Task: estimate the PET-OMat-S+D3(BJ) (machine-learned potential) result for sodium-site lithium (LiNa) in NaCl-type NaBr (1 in 16).
Answer: substitution energy E_sub 0.19 eV

Q: What does MACE-MPA-0 (machine-learned potential) give for Hf2TiCN2(010) in Imm2 (4.5 Å film)?
A: The surface formation energy is 1.68 J/m2.

Q: What does RPBE give for L10 NiFe(101) (8.1 Å film)?
A: The electron work function is 4.60 eV.

Task: estimate the r2SCAN meta-GGA result for molybdenum-site niobium (NbMo) in WMoGeSi3 in P4mm (1 in 4).
Answer: substitution energy E_sub 0.02 eV